{"compound": "Ba3SrSc2Nb2O12", "space_group": "P4mm", "method": "MACE-MPA-0 (machine-learned potential)", "ΔE_f [eV per atom]": -3.17}
{"compound": "Zr3Ti2Si3", "space_group": "P63/mcm, No. 193", "system": "Ti-site Hf, 25% Hf", "method": "GGA-PBE", "electronic density of states near the Fermi level (within about 0.4 eV) [states/eV per atom]": 0.590}
{"compound": "WSSe", "space_group": "Pm, No. 6", "system": "sheet, 3 layers", "method": "r2SCAN+D3(BJ)-ATM", "remark": "doubtful", "ionization potential [eV]": 4.45}
{"compound": "NaAgSc2TeSe3", "space_group": "Pmmm", "method": "GGA-PBEsol", "ΔE_f [eV per atom]": -1.07}
{"compound": "NbGe2", "space_group": "P6222", "system": "(0001) surface, 6.8 Å film", "method": "r²SCAN", "remark": "doubtful: it includes the strain energy of another functional's geometry", "surface formation energy [J m⁻²]": 1.94}
{"compound": "Sn5S9Se", "space_group": "Cm, No. 8", "system": "sheet, 2 layers", "method": "DFT-LDA", "harmonic mean of the directional hole effective masses [m_e]": 0.448}
{"compound": "Sc2PCl3", "space_group": "P4/mmm, No. 123", "method": "PW91", "remark": "doubtful", "electronic density of states near the Fermi level (within about 0.4 eV) [states/eV per atom]": 0.282}
{"compound": "ZrNbCN(11-20) slab", "space_group": "R3m, No. 160", "system": "4.8 Å film", "method": "rev-vdW-DF2", "remark": "doubtful", "electronic density of states near the Fermi level (within about 0.2 eV) [states/eV per atom]": 0.451}